Computed values

formula	symmetry	system	method	remark	result	lab value
Si4Ge2CSn	Pm	-	DFT (r2SCAN)	-	cell volume per atom 19.5 Å^3/atom	-
ZrSiC2	P3m1	As on the C site (site 2 of 6), 1 in every 24 substituted	DFT (LDA)	doubtful: it includes the strain energy of another functional's geometry	substitution energy E_sub 0.37 eV	-
potassium mercury antimonide KHgSb	P63/mmc	(11-20) face, 4.8 Å thick layer	DFT (PBEsol)	-	computed smallest direct gap 1.133 eV	-
rock-salt HfC	Fm-3m	(110) face, 8.1 Å thick layer	DFT (LDA)	-	electron work function 4.03 eV	HfC (Fm-3m): work function 3.4 eV